Computed values

Calculations on schafarzikite-type zinc antimonite (temperature: 900, carriers: holes, doping: 19) with DFT (r2SCAN) yield a ratio of the maximum p-type power factor along the best axis to the worst-axis power factor at the same carrier concentration (AMSET, 900 K) of 2.5, a ZT_max (p-type, T = 900 K, κph assumed) of 0.30, a hole deformation potential of 0.9 eV, an ε∞ (AMSET input) of 4.5, a low-frequency dielectric constant used as input to AMSET of 10.9 and an effective polar optical phonon energy of 45 meV.